Task: estimate the HSE06 result for the (C$_\text{N}$–C$_\text{N}$) defect complex in h-boron nitride (at the measured lattice, charge -1, spin 1/2, about C2v symmetry, nucleus: B with 3 N at 1.43 to 1.46 Å, 2.91 Å from the atom with the most spin, mean of 2 alike) (remark: in a test radical the isotropic part was over 25% off the all-electron value).
Answer: principal ¹¹B hyperfine value (smallest in size) -0.66 MHz, principal ¹¹B hyperfine value (middle in size) -1.52 MHz, principal ¹¹B hyperfine value (largest in size) -2.22 MHz and core-polarization part of the isotropic ¹¹B hyperfine coupling 0.27 MHz